Computed values

HSE06 run on low quartz (silica), (V_O–F_O) defect complex, net spin 1 μB at charge 0 and 0 μB at charge -1, in a metastable form at charge -1 finished: (0/1-) charge transition level above the VBM = 6.16 eV, (0/1-) charge transition level below the CBM = 1.66 eV
r²SCAN on HSE06 geometries run on alpha-aluminum oxide, (C_Al–C_Al) defect complex, charge +3, spin 1/2, about C1 symmetry, nucleus: O with 3 Al at 1.89 to 1.99 Å, with the most spin (remark: in a test radical the isotropic part was over 25% off the all-electron value) finished: ¹⁷O hyperfine coupling (A_xx + A_yy + A_zz)/3 = -91.1 MHz, ¹⁷O dipolar hyperfine coupling T (A∥ = a_iso + 2T) = -108 MHz
HSE06 on r²SCAN geometries run on gallium zinc oxide (amorphous, 1 Ga per 2 Zn), O atom (bonded to 1 Ga and 3 Zn; 3.73 Å from the defect) at an O vacancy (charge +2; the missing O was bonded to 1 Ga and 3 Zn; nearest metals Ga at 1.8 Å, Zn at 2.2 Å, Zn at 2.3 Å, Zn at 2.3 Å and Zn at 3.1 Å) (remark: such values missed their lab check; a learned potential made the glass) finished: ¹⁷O quadrupolar coupling constant C_Q = 2.39 MHz
binary-encounter-Bethe (BEB) theory on G0W0 levels//ωB97X-D3(BJ) run on gaseous Pt(CO), name: carbonylplatinum (remark: not checked against measurements) finished: maximum of the total ionization cross section σ_ion(E) for electron collisions = 10.7 Å², E(σ_max) for electron-impact ionization = 76 eV